DFT results

Q: What does BEEF-vdW give for VSiO2 (R-3m) (remark: doubtful: it includes the strain energy of another functional's geometry)?
A: The formation energy is -1.64 eV/atom.

Q: What does OFR2 give for K2FeRuO6 (Fm-3m) (1 + 1 superlattice) (remark: doubtful: it includes the strain energy of another functional's geometry)?
A: The formation energy is -1.28 eV/atom.

Q: What does r2SCAN give for TaCo4Cu (F-43m)?
A: The density of states within about 0.4 eV of the Fermi level is 0.942 states/eV per atom, the spin polarisation near the Fermi level is -52.06 % and the largest spin moment on one atom is 1.597 μB.

Task: estimate the WC result for CoNiGa2 (P4/mmm) (superlattice with 4/4 periodicity).
Answer: density of states within about 0.4 eV of the Fermi level 0.540 states/eV per atom